Simulation summary

- ScAu$_4$In [Cmmm]: r2SCAN calculated density 14.20 g/cm^3, avg. NN distance r$_{NN}$ 2.891 Å, unit-cell edge length a 5.001 Å, b lattice parameter 8.900 Å, c 4.982 Å, mean Sc-site bond distance (CN = 10) 2.910 Å
- Fe$_2$PtPd [Cmmm]: PBEsol DOS within ~0.2 eV of E$_F$ 0.644 states/eV per atom, average Fermi velocity 4.346 10⁵ m/s, spin polarization ratio near the Fermi energy -43.33 %, polycrystalline shear modulus in the Voigt-Reuss-Hill approximation 99.96 GPa, Young's modulus (Voigt–Reuss–Hill average) 259.6 GPa, largest local spin magnetic moment μ$_{spin}$ 2.908 Bohr magnetons
- CaGe$_2$Al$_2$ [P4/nmm]: BEEF-vdW DOS within ~0.2 eV of E$_F$ 0.337 states/eV per atom
- CaZn$_2$PBr$_3$ [Pm]: r2SCAN computed direct gap E$_g$,dir 2.332 eV
- Ag2Ga2S3Te [C2], -1.5% biaxial strain in the (010) plane: revPBE0 (remark: without LO-TO splitting) highest optical phonon frequency at Γ 350 cm^-1
- PtSnTe$_3$S [P3m1]: rVV10 computed VBM–CBM gap 0.00 eV
- 3R-MoSe2 [R3m], +0.75% uniaxial strain along [11-20]: B1WC computed direct gap E$_g$,dir 2.230 eV [measured: unstrained MoSe2 (P63/mmc): smallest direct gap 1.42 eV (bulk)]
- Mo2WAl9 [Fmmm]: WC DOS within ~0.4 eV of E$_F$ 0.459 states/eV per atom